{"formula": "near-interface Ge dangling bond with two Si and one Ge back-bonds at SiO2 on strain-relaxed Si0.5Ge0.5(001)", "case": "0.5 Å into the Si0.5Ge0.5 from interface 2, total charge 0, reaction: Ge• + H2 → Ge-H + H", "xc": "DFT-r2SCAN", "remark": "one path at one site in one model; the released atom ends up bonded, not free; more than one step, with one saddle converged; the same calculation in HSE06 missed its lab check", "ΔE‡ (forward) [eV]": 1.48}
{"formula": "tetragonal (P42/nmc) Hf0.5Zr0.5O2 with Ga on 6.25% of the cation sites and compensating vacancies on 1.56% of the O sites", "case": "clamped to the polar phase's (111) plane at +1% biaxial strain, in its own lowest orientation, one quasi-random Hf15Zr15Ga2O63 cell", "xc": "DFT-r2SCAN", "remark": "not checked against measurements; the tetragonal cell is distorted, and is tetragonal only on average", "shortest axis of the pseudocubic unit cell [Å]": 5.077, "intermediate pseudocubic lattice parameter [Å]": 5.088, "largest of the three pseudocubic cell lengths [Å]": 5.218}
{"formula": "titanium disilicide", "sg": "Fddd, #70", "case": "V_Si–Br complex", "xc": "r²SCAN+rVV10 on rescaled r²SCAN geometries", "remark": "not checked against measurements", "log10 of the vacancy-to-host-atom ratio at which half of the bromine is trapped at 100 °C": -66.4, "log10 of the vacancy-to-host-atom ratio at which half of the bromine is trapped at 400 °C": -36.9, "log10 of the vacancy-to-host-atom ratio at which half of the bromine is trapped at 800 °C": -23.2}
{"formula": "a-InGaZnO4 (6.9 OH/nm²)", "case": "Cl atom (in Cl3HOTa; bonded to Ta) of the adsorbed product of the step O-TaCl4* + H2O → O-TaCl3(OH)* + HCl (earlier: TaCl5 binds at O-H and loses Cl as HCl), adsorbed at an areal density of 0.86/nm²", "xc": "r²SCAN ΔSCF on r²SCAN+rVV10 geometries", "remark": "its lab check passed, but had no case like this; one small patch, and a learned potential made the glass; the surface is metastable, as it has a lower form; the product may have lower forms", "chlorine 2p3/2 ionisation energy referred to the adsorbate-free surface's vacuum level after calibration against a single measured line [eV]": 204.04}
{"formula": "gaseous pentaethoxotantalum (Ta(OEt)5)", "case": "Ta atom (bonded to 5 O), free gas-phase molecule", "xc": "r²SCAN ΔSCF on r²SCAN+rVV10 geometries", "remark": "its lab check passed, but lacked some of these elements; its calibration, in a metal, may not carry over; less sure for a transition metal in a compound", "Ta 4f7/2 core ionization energy (vacuum-level reference, calibrated using one measured peak) [eV]": 31.16}
{"formula": "aqueous cleavage of the Si-O bond of Si(OH)2-O in the ring Si(OH)2O(SiH2O)3 (a cluster model of SiO2) by F⁻", "case": "3 extra explicit H2O, [etchant] = 1 M, associative pathway", "xc": "r²SCAN-D4/SMD//B3LYP-D4", "remark": "this method missed its lab check; the change with temperature is unreliable", "log10 of the Eyring rate constant per bond (s⁻¹) at 80 °C and 1 M etchant": 3.6}
{"formula": "alpha-aluminium oxide", "case": "C_Al–V_O center, charge +1, C1 symmetry, local vibrational mode: the highest of 2, mainly a stretch of O-C", "xc": "DFT-r2SCAN", "mode kinetic energy fraction on the defect C": 0.60, "fractional contribution to the kinetic energy of the mode from one oxygen atom located 1.33 Å from the defect carbon": 0.31, "fractional contribution to the kinetic energy of the mode from one oxygen atom located 1.35 Å from the defect carbon": 0.06, "tilt of the defect C atom's oscillation direction away from the c-axis [°]": 89}
{"formula": "α-cristobalite SiO2(101) with 4.9 single silanols per nm²", "case": "C atom (in C12H34N4Zr; bonded to 2 H, N and C; one of 4 alike) of reacted Zr(NEtMe)4 (turned into C12H34N4Zr (with H2 from the slab, on O)), coverage 0.61 per nm²", "xc": "HSE06 ΔSCF on r²SCAN+rVV10 geometries", "remark": "its lab check passed, but had no case like this; other products may be lower", "carbon 1s ionisation energy referred to the adsorbate-free surface's vacuum level after calibration against a single measured line [eV]": 291.79}
{"formula": "gaseous ZnMeBr", "case": "name: bromo(methyl)zinc", "xc": "binary-encounter-Bethe (BEB) theory on Hartree-Fock orbitals with an ωB97M-V threshold", "remark": "not checked against measurements", "total electron-impact ionization cross section at 12 eV [Å²]": 0.713, "total electron-impact ionization cross section at 15 eV [Å²]": 2.17, "total electron-impact ionization cross section at 20 eV [Å²]": 4.61, "total electron-impact ionization cross section at 30 eV [Å²]": 7.57, "total electron-impact ionization cross section at 50 eV [Å²]": 9.80, "total electron-impact ionization cross section at 70 eV [Å²]": 10.1}
{"formula": "bare Ru(0001)", "case": "bis(ethylcyclopentadienyl)ruthenium adsorbed on a full inhibitor layer of butylamine (bound by BuNH2 → C4H10N* + ½ H2; 2.5 per nm²), 1.57 nm² cell", "xc": "rev-vdW-DF2//r²SCAN+rVV10", "remark": "not checked against measurements", "adsorption energy for molecular (undissociated) adsorption, negative if favorable [eV]": -0.76}
{"formula": "Cd-substituted ZnO (P63mc, Zn-site dopant fraction 6.25%, dopant concentration 2.6×10²¹ cm⁻³)", "case": "periodic neutral impurities, r2SCAN lattice of the undoped host, spin-orbit coupling neglected", "xc": "DFT-r2SCAN", "remark": "not checked against measurements", "v_doped/v_undoped (conduction band velocity, supercell folding corrected, at the filling level for one electron per dopant)": 0.99, "fraction of spectral weight remaining in the unfolded conduction band at the one-electron-per-dopant filling level [%]": 97, "projection of the conduction band onto Cd atoms at the Fermi energy for one electron per dopant atom [%]": 6.2, "site-projected conduction-band weight (replaced atom, before doping, at the level reached with one electron per dopant) [%]": 2.6}
{"formula": "bixbyite indium sesquioxide", "sg": "Ia-3, #206", "case": "point defect Pt_In, indium site of S6 point symmetry, charge q = +1, scattering from mobile carriers omitted, [defect] = 1 × 10²⁶ m⁻³", "xc": "PBEsol (partly with r²SCAN force constants) + T-matrix and Boltzmann transport", "remark": "the same calculation in r2SCAN missed its lab check on dopants that give free carriers", "κ_lat at room temperature with the defects modeled as pure mass disorder [W/mK]": 11.8}
{"formula": "*CHC → *C2 + *H over W(110)", "xc": "RPBE//rev-vdW-DF2", "remark": "not checked against measurements", "reaction energy at infinite separation of the adsorbed species [eV]": -0.12}
{"formula": "N on graphene (one adsorbed atom)", "xc": "DFT-PBEsol", "remark": "not checked against measurements", "adsorption energy referenced to the isolated gas-phase atom (negative if bound) [eV]": -1.219}
{"formula": "WS2 monolayer on a polar CuInP2S6 monolayer", "case": "2×2-on-1×1 heterostructure, misfit strain in the polar layer, its Cu side in contact, its dipole directed toward WS2", "xc": "HSE06 on r²SCAN+rVV10 geometries", "remark": "not checked against measurements", "theoretical energy band gap [eV]": 1.86}
{"formula": "model of the nitrided Si(001)–SiO2 interface", "case": "O atom (bonded to 2 Si at 1.60 to 1.61 Å with an angle of 133°; 5.4 Å into the amorphous SiO2 from the interface) in a stack", "xc": "HSE06 ΔSCF", "remark": "atoms' shifts narrowly missed their lab check; one small model of the interface", "O 1s core-electron binding energy shift (ΔCEBE), with the a-SiO2 interior average set to zero [eV]": 0.02}
{"formula": "Al3Hf", "sg": "I4/mmm", "case": "Al on Hf's site paired with one Hf vacancy, D022 structure", "xc": "r²SCAN + transition-state theory with r²SCAN vibrations", "remark": "this method missed its lab check on diffusion in compounds; its lowest form is 2 × Hf vacancy plus Al interstitial", "log10 of the defect diffusivity in the basal plane in cm²/s at 300 °C": -28.7}
{"formula": "one V adatom on Stone-Wales-defective free-standing graphene", "xc": "RPBE on r²SCAN+rVV10 geometries", "remark": "not checked against measurements; assumes that the spin changes freely", "barrier to cross the sheet from its landing position [eV]": 2.70}
{"formula": "CH2-bridged OSG (SiCOH) with CH2 at 25% of the bridging sites (modeled as Si32C16O48H32)", "case": "one Xe atom, guest in the most stable position of one cell, its centre 2.72 Å from the nearest atom of the empty glass, nearest guest–host pair Xe–H at 2.89 Å", "xc": "r²SCAN on r²SCAN+rVV10 geometries", "remark": "not checked against measurements; the glass is a bond-switching model", "energy of solution from the gas phase (negative if energetically favourable) [eV]": 0.15}
{"formula": "3C-carborundum", "sg": "F-43m, #216", "case": "point defect B_i, in the q = +1 charge state", "xc": "DFT-HSE06", "remark": "from a small supercell, whose images affect the defect strongly", "on-site IFC of B (softest axis) [eV/Å²]": 9.7, "on-site force constant of B along the intermediate principal axis [eV/Å²]": 23.6, "on-site IFC of B (stiffest axis) [eV/Å²]": 23.6}
{"formula": "antiparallel bilayer of CdI2-type CaCl2 on InSe in AbbA CbA stacking", "case": "site order bottom to top, uppercase = anion, coherently strained layers", "xc": "DFT (LDA)", "remark": "not checked against measurements", "absolute VBM position (referenced to the vacuum above) [eV]": -5.989, "CBM vs. vacuum (top surface) [eV]": -4.342}
{"formula": "nickel monoaluminide", "sg": "Pm-3m, #221", "case": "point defect Mn_Al", "xc": "DFT-r2SCAN", "remark": "not checked against measurements", "defect formation energy of dissolved Mn, chemical potentials fixed by bulk Mn and bulk Al [eV]": 0.80}
{"formula": "clean Cu(111)", "case": "reaction RuO4 → RuO3* + O* at a full inhibitor layer of HCOOH (bound by HCOOH → CHO2* + ½ H2; 6.7 per nm²), less one molecule per cell,, slab cell with a surface area of 1.48 nm²", "xc": "optB88-vdW//r²SCAN+rVV10", "remark": "not checked against measurements; from a constrained structure, not a true saddle; its electronic state is in doubt; the inhibitors move aside, over an unknown barrier", "ETS relative to the separated reactants [eV]": -0.92, "Ea from the adsorbed state [eV]": 1.00, "inhibitor-induced shift in transition-state energy (inhibited minus uninhibited surface, each at its best site) [eV]": 0.98}
{"formula": "an O vacancy in amorphous In-Ga oxide (In:Ga = 1:2)", "case": "180-atom sample no. 4", "xc": "HISS + transition-state theory with r²SCAN prefactors", "remark": "a learned potential made the glass; not checked against measurements; corrected for the glass's own relaxation", "common logarithm of the defect's diffusion coefficient in cm² s⁻¹, charge state +2, 100 °C": -21.8, "common logarithm of the defect's diffusion coefficient in cm² s⁻¹, charge state +2, 200 °C": -17.4, "common logarithm of the defect's diffusion coefficient in cm² s⁻¹, charge state +2, 300 °C": -14.6, "common logarithm of the defect's diffusion coefficient in cm² s⁻¹, charge state +2, 400 °C": -12.6}
{"formula": "decomposition of chemisorbed or physisorbed CH3I to surface-bound CH3 and I on Al/Ir-terminated IrAl(110)", "xc": "optB88-vdW//rev-vdW-DF2", "remark": "the same calculation in rev-vdW-DF2 missed its lab check", "ETS − EIS, with the adsorbed reactant as initial state [eV]": 0.83, "saddle-point energy with respect to the gaseous reactant [eV]": -0.06}
{"formula": "gaseous ZrCl3(SMe)", "case": "name: trichloro(methanethiolato)zirconium", "xc": "PBE0-D3(BJ)//ωB97X-D3(BJ)", "remark": "not checked against measurements", "ionization energy without geometry relaxation [eV]": 9.68, "adiabatic IE [eV]": 9.10, "vertical electron affinity [eV]": 0.99, "adiabatic electron affinity EA_ad [eV]": 1.49, "vertical photodetachment energy of the anion [eV]": 1.94}
{"formula": "gas-phase reaction SiH3(NEt2) + HF → SiH2F(NEt2) + H2", "xc": "transition-state theory on ωB97M(2)//PBE0-D3(BJ)", "remark": "not checked against measurements; the barrier from the reactants' complex may be much higher", "log10 of the rate per molecule in s⁻¹ at a co-reactant partial pressure of 100 Pa and 200 °C": -9.1, "log10 of the rate per molecule in s⁻¹ at a co-reactant partial pressure of 100 Pa and 300 °C": -7.1, "log10 of the rate per molecule in s⁻¹ at a co-reactant partial pressure of 100 Pa and 400 °C": -5.7}
{"formula": "pseudomorphic Re film on Pt(100)", "case": "2 monolayers", "xc": "r²SCAN+rVV10", "Φ [eV]": 4.74, "d_min between first-ML atoms and substrate Pt [Å]": 2.77, "net Bader charge per atom of the first layer [e]": 0.41, "top-layer spin magnetic moment per atom (Hirshfeld, absolute value) [μB]": 0.00, "top-layer d-band centroid relative to the Fermi energy [eV]": -0.65}
{"formula": "rhombohedral antimony tritelluride", "sg": "R-3m, #166", "case": "point defect Ga_Sb, dopant-favourable growth limit, (Δμ_Ga, Δμ_Sb) = (-0.62, 0) eV with respect to the elements", "xc": "r²SCAN+rVV10 with HSE06 band edges", "remark": "an unsure finite-size correction; not checked against measurements", "formation energy E_f of the defect with charge 0 for a Fermi level at the top of the valence band [eV]": 0.62, "formation energy E_f of the defect with charge -1 for a Fermi level at the top of the valence band [eV]": 0.76, "formation energy E_f of the defect with charge -2 for a Fermi level at the top of the valence band [eV]": 0.95, "ΔHf (EF = E_VBM + Eg/2) [eV]": 0.52}
{"formula": "complexation equilibrium [Co(H2O)6]²⁺ + C6H4O2²⁻ ⇌ [Co(C6H4O2)(H2O)4] + 2 H2O in water", "case": "ligand, in any protonation state: catecholate", "xc": "ωB97M-V/C-PCM//B3LYP-D4 with no outer waters", "remark": "the same calculation in ωB97M-V/SMD missed its lab check", "log10 of the complex formation constant at 25 °C": 32.8}
{"formula": "a-TiO2 (4.1 OH/nm²)", "case": "reaction O-H* + Ru(PhEt)(Et-chd) → O-Ru(PhEt)(Et-chd·H)* (Ru(PhEt)(Et-chd) = (1-ethyl-1,4-cyclohexadiene)(ethylbenzene)ruthenium), slab cell with a surface area of 1.46 nm²", "xc": "HSE06-D3(BJ)//r²SCAN+rVV10", "remark": "not checked against measurements; one patch of a glass that a learned potential made", "adsorbed-product state energy with respect to the isolated reactants (with annealing of the surface) [eV]": -1.62}
{"formula": "Ti solute at the fcc Rh Σ5 (001) twist grain boundary", "case": "segregation site: most open Rh, boundary area per solute atom = 0.72 nm²", "xc": "DFT-r2SCAN", "remark": "this method missed its lab check", "solute segregation energy, referenced to a substitutional site in bulk Rh (negative values favour segregation) [eV]": 0.08}